DFT results

Crystal	Space group	System	Method	Starting DFT (r2SCAN) gap for G0W0 [eV]
CoCrF6	P-1	start: r²SCAN	DFT (r2SCAN)	0.42
NaMnF4	C2/m	start: r²SCAN	DFT (r2SCAN)	1.73
LiMn2FeF8	P-1	start: r²SCAN	DFT (r2SCAN)	0.58
delafossite AgCrO2	R-3m	start: r²SCAN	DFT (r2SCAN)	1.65
BaNi2F6	Fm-3m	start: r²SCAN	DFT (r2SCAN)	3.26
rhombohedral LaCuO3	-	start: r²SCAN	DFT (r2SCAN)	0.57
FeTaO4	I41md	start: r²SCAN	DFT (r2SCAN)	1.67
ZnNiMnO4	Imma	start: r²SCAN	DFT (r2SCAN)	0.35
CrAsO4	I41md	start: r²SCAN	DFT (r2SCAN)	0.45